Computed values

Task: estimate the CCSD(T)//ωB97X-D3(BJ) result for the gas-phase dissociative ionization e⁻ + SiMeEt → SiMe + C2H5⁺ + 2 e⁻ (remark: not checked against measurements).
Answer: thermochemical threshold at 0 K 11.08 eV

Q: What does ωB97M-V//ωB97X-D3(BJ) give for dissociative ionization of gaseous SiI by electron impact to form Si⁺ + I + 2 e⁻ (remark: not checked against measurements)?
A: The thermochemical threshold at 0 K is 10.88 eV.

Task: estimate the r2SCAN-D4//ωB97X-D3(BJ) result for the gas-phase ion-pair formation e⁻ + dmamp → CH2NMe2⁻ + Me2CO⁺ + e⁻ (parent molecule: 1-dimethylamino-2-methyl-2-propoxyl radical) (remark: not checked against measurements).
Answer: thermochemical threshold at 0 K 9.60 eV

Task: estimate the PBE0-D3(BJ)//ωB97X-D3(BJ) result for dissociative electron attachment to gas-phase CHF=CH giving H⁻ + CHFC (parent molecule: 2-fluorovinyl radical) (remark: not checked against measurements).
Answer: thermochemical threshold at 0 K 3.65 eV

Task: estimate the B2GP-PLYP-D3(BJ)//ωB97X-D3(BJ) result for the ionizing electron–Ni(CO)2(PH3) collision in the gas phase that yields the Ni(CO)2 cation, a neutral PH3 fragment and 2 free electrons (remark: not checked against measurements; the double hybrid and the other functionals disagree).
Answer: thermochemical threshold at 0 K 10.46 eV

Q: What does B2GP-PLYP-D3(BJ)//ωB97X-D3(BJ) give for the gas-phase ion-pair formation e⁻ + nBuNH2 → nBu⁺ (rearranged) + NH2⁻ + e⁻ (parent molecule: butylamine) (remark: not checked against measurements)?
A: The thermochemical threshold at 0 K is 9.90 eV.

Q: What does CCSD(T)//ωB97X-D3(BJ) give for the gas-phase dissociative ionization e⁻ + TiCpH → TiCp⁺ + H + 2 e⁻ (remark: not checked against measurements)?
A: The thermochemical threshold at 0 K is 8.78 eV.

Q: What does PBE0-D3(BJ)//ωB97X-D3(BJ) give for the O-loss channel forming RuO(OH)2⁻ in DEA to gaseous RuO2(OH)2 (remark: not checked against measurements)?
A: The thermochemical threshold at 0 K is 1.98 eV.

Task: estimate the B2GP-PLYP-D3(BJ)//ωB97X-D3(BJ) result for the gas-phase dissociative electron attachment e⁻ + InCl3(NMe3) → InCl2(NMe3)⁻ + Cl (remark: not checked against measurements).
Answer: thermochemical threshold at 0 K 1.43 eV

Task: estimate the PBE0-D3(BJ)//ωB97X-D3(BJ) result for the ionizing electron–AlF(OH) collision in the gas phase that yields the AlF cation, a neutral OH fragment and 2 free electrons (remark: not checked against measurements).
Answer: thermochemical threshold at 0 K 12.88 eV

Q: What does CCSD(T)//ωB97X-D3(BJ) give for the gas-phase dissociative electron attachment e⁻ + SiCpCl2 → SiCl2⁻ + Cp (remark: not checked against measurements)?
A: The thermochemical threshold at 0 K is 0.14 eV.

Q: What does PBE0-D3(BJ)//ωB97X-D3(BJ) give for the gas-phase ion-pair formation e⁻ + NH2OH → HONH⁺ + H⁻ + e⁻ (parent molecule: hydroxylamine) (remark: not checked against measurements)?
A: The thermochemical threshold at 0 K is 12.50 eV.

Q: What does B2GP-PLYP-D3(BJ)//ωB97X-D3(BJ) give for the gas-phase ion-pair formation e⁻ + CF3CH=CF2 → CF2=CH⁻ + CF3⁺ + e⁻ (parent molecule: 1,1,3,3,3-pentafluoropropene) (remark: not checked against measurements)?
A: The thermochemical threshold at 0 K is 11.89 eV.

Q: What does r2SCAN-D4//ωB97X-D3(BJ) give for the gas-phase dissociative ionization e⁻ + AlMe2(CH2tBu) → AlMe(CH2tBu) + CH3⁺ + 2 e⁻ (remark: not checked against measurements)?
A: The thermochemical threshold at 0 K is 13.38 eV.

Q: What does B2GP-PLYP-D3(BJ)//ωB97X-D3(BJ) give for the gas-phase ion-pair formation e⁻ + SnMe4 → SnMe3⁺ + CH3⁻ + e⁻ (remark: not checked against measurements)?
A: The thermochemical threshold at 0 K is 9.27 eV.

Task: estimate the PBE0-D3(BJ)//ωB97X-D3(BJ) result for the gas-phase dissociative ionization e⁻ + GaH(NMe2)2 → Ga(NMe2)2 + H⁺ + 2 e⁻ (remark: not checked against measurements).
Answer: thermochemical threshold at 0 K 16.98 eV